DFT results

formula; system; method; remark; ¹⁷O quadrupole coupling C_Q (eQV_zz/h) [MHz]
InGaZnO₄ (amorphous); "O atom (bonded to 2 In and 2 Ga; 2.43 Å from the defect) at interstitial H (charge +1; as a hydroxyl; nearest metals Zn at 2.2 Å, Ga at 2.3 Å, In at 2.4 Å, In at 2.6 Å and Zn at 2.7 Å)"; HSE06 on r²SCAN geometries; "such values missed their lab check; a learned potential made the glass"; 2.70